Computed values

HSE gives a neutral Sb vacancy (site 7 of 8) in Ga7AlSb8 (R3m) (48-atom cell) a calculated gap between filled and empty levels of 0.000 eV.